With rev-vdW-DF2, we obtain for C2H5 adsorbed on Ru(0001) precovered with 1.9 (Cp) per nm² (1.59 nm² cell) a shortest C–Ru bond length between adsorbate and surface of 2.19 Å, a shortest H–Ru bond length between adsorbate and surface of 1.92 Å, a length of the longest C-H bond within the adsorbed species of 1.17 Å and a r(C–C) within the adsorbate of 1.54 Å.